Calculated properties

## densified SiO2 glass, one triplet O2 molecule, at the bottleneck of one simulation cell, in a ring of 8 Si and 8 O, centered 1.65 Å from the nearest atom of the unperturbed glass, shortest O–O contact 2.43 Å
PBE0-D3(BJ) on r²SCAN+rVV10 geometries results
remark: not checked against measurements; the glass is a bond-switching model; the search can miss sites where the gas takes an electron or reacts
barrier to permeation (highest point of the easiest path through the glass, relative to the free gas): 1.46 eV
barrier to diffusion (highest point of the easiest path through the glass, relative to the lowest site): 1.57 eV